DFT results

1. Si(111) with a full monolayer of H, one bound to each top Si atom, Ru atom (bonded to 4 O) of intact adsorbed RuO4, adsorption density 0.87 nm⁻²: r2SCAN+rVV10 (remark: at best metastable, as a reacted form is lower; a bond of the surface opens) shortest Ru-O bond distance 1.67 Å, maximum Ru–O bond length 1.90 Å, vertical position with respect to the top non-H surface atom prior to adsorption 3.1 Å